PBEsol gives the band of the C-C stretch of CH3 bonded to C (mixed with the N-C stretch of CH3 bonded to N; the higher in wavenumber of 2 such; one mode per cell) at the reacting site before the step (O)2Hf(NEtMe)2* + H2O → (O)2Hf(NEtMe)(OH)* + HNEtMe (earlier: Hf(NEtMe)4 binds at O-H and loses NEtMe as HNEtMe, then the grafted group loses NEtMe as HNEtMe to another O-H) on a-SiO2 terminated by OH at an areal density of 4.1 nm⁻² (1.5 nm² cell) (remark: not checked against measurements; one small patch, and a learned potential made the glass) an infrared intensity (per cell, field normal to the surface) of 220 km/mol.